Simulation summary

Crystal, Symmetry, Case, Method, Remark, Result
rhombohedral SnPo(11-20), #160, -, r²SCAN+rVV10, -, E_surf 0.42 J m⁻²
monoclinic Tl2MgGeSe4, #15, -, r²SCAN+rVV10, -, formation enthalpy -0.66 eV/atom
InMoS2, R3m, -, DFT-r2SCAN, -, magnetic moment per atom 0.00 Bohr magnetons per atom
lithiated spinel LiTiO2, -, -, DFT-r2SCAN, -, V/N 9.0 Å³ per atom
tetragonal Zn2TeS(102), #122, -, DFT-r2SCAN, -, VBM depth below vacuum 5.77 eV
tetragonal Ca2MgGe2, #127, -, DFT-r2SCAN, -, V/N 24.1 Å³ per atom
BaSrW2O2N4, Pc, -, r²SCANh, -, ε(0) 25.5
monoclinic WMoO4, #4, -, DFT-HSE06, -, V/N 10.9 Å³ per atom
hexagonal Nd3ScBi5, #193, -, r²SCAN+rVV10, -, ρ 9.61 g cm⁻³; ΔE vs. competing phases 27 meV atom⁻¹; DOS at the Fermi level 0.29 per eV per atom
monoclinic LiY2TaO6, #14, -, "MPB, on r²SCAN with the gap of HSE06", -, shortest wavelength with anomalous dispersion in a waveguide 564 nm
rhombohedral LuMgGaO4, #160, temperature: 300, DFT-r2SCAN, -, "max. principal κ_L (300 K, BTE, r2SCAN) 16.52 W/(m K); directionally averaged lattice thermal conductivity κ_l at room temperature for a monoisotopic composition (Peierls–Boltzmann equation, r2SCAN) 15.93 W/(m K); τ_4ph⁻¹/τ_tot⁻¹ for heat-carrying modes (r2SCAN-BTE, T = 300 K) 5.6 %; cutoff MFP giving half of the total lattice thermal conductivity at room temperature by the BTE with the r2SCAN meta-GGA 201.9 nm; κ_lat along the a axis at room temperature from the phonon Boltzmann equation in r2SCAN 16.52 W/(m K); component of the lattice thermal conductivity tensor along b at room temperature (DFT-r2SCAN, BTE) 16.52 W/(m K)"
orthorhombic Ta3NbC4, #65, -, DFT-r2SCAN, -, V/N 11.2 Å³ per atom
rhombohedral Mg10N, #166, -, DFT-r2SCAN, -, "electron-phonon resistivity at room temperature along the direction of highest conductivity 7.40 μΩ·cm; maximum-to-minimum directional resistivity ratio 3.16; ρ_ph(77 K) from Ziman's formula with r2SCAN 1.18 μΩ·cm; phonon-limited (1/ρ)(dρ/dT) at room temperature from r2SCAN 0.382 % per K; τ_Drude (300 K, r2SCAN) 20.5 fs; plasma energy ħω_p (r2SCAN) 4.99 eV"
cubic Ba2CuTaO6, #225, -, r²SCAN+U, -, formation enthalpy -2.66 eV/atom
orthorhombic VS3(101), #58, -, DFT-r2SCAN, -, E_surf 0.38 J m⁻²
monoclinic Hf3Ti2TaN6, #8, -, DFT-PBEsol, relaxed again into space group C2/m, ω_log 20.5 meV; λ_L (clean limit) 38 nm; intrinsic coherence length ξ_0 28 nm; superconducting gap anisotropy on the Fermi surface 37 %; electron–phonon coupling constant times mean square phonon energy 1183 meV²
rhombohedral Li2LuCu2Te4, #166, -, r²SCAN+D4, -, modulus of elasticity in shear 17 GPa; Young's modulus 44 GPa
triclinic V3(O2)F13, #2, -, r²SCAN+U+rVV10, -, ρ 2.97 g cm⁻³; ΔE vs. competing phases 74 meV atom⁻¹
LaPd4Ag, Cmmm, (041) surface, DFT-r2SCAN, -, E_surf 1.31 J m⁻²
orthorhombic TmFe4Si2(211), #58, -, DFT-r2SCAN, -, E_surf 2.05 J m⁻²
orthorhombic NaMoO2(BrO4), #18, -, r²SCAN+rVV10, -, formation enthalpy -1.18 eV/atom
hexagonal La5Sb3, #193, "wavelength: 555, thickness: 10", DFT-r2SCAN, -, "plasma energy (minimum over polarisation directions) 1.83 eV; E_p,mid/E_p,max of the three principal plasma energies 0.57; reflectivity at 555 nm 35 %; −ε_1/ε_2 at 555 nm 0.00; L* value 66; a* value 2"
trigonal Ho2AgIn3, #156, -, DFT-r2SCAN, -, modulus of elasticity in shear 42 GPa; Young's modulus 106 GPa
rhombohedral B6Sb, #166, -, "r²SCAN+rVV10 with the gap of HSE06, with independent particles", -, film extinction coefficient at 633 nm 0.00; film n at 633 nm 2.92